Calculated properties

Within HSE06 ΔSCF on r2SCAN+rVV10 geometries, a surface Hf atom (bonded to 6 O, and to N of the adsorbate; 1.1 Å below the adsorbate-free surface's top heavy atom) beside intact adsorbed HNMe2 on clean m-HfO₂(1̄11) (θ = 0.76 nm⁻²) (remark: its lab check passed, but had no case like this; its calibration, in a metal, may not carry over; less sure for a transition metal in a compound) is found to have a binding energy Eb of the hafnium 4f7/2 level with respect to the vacuum level of the surface without adsorbates (calibrated to one measured line) of 21.73 eV.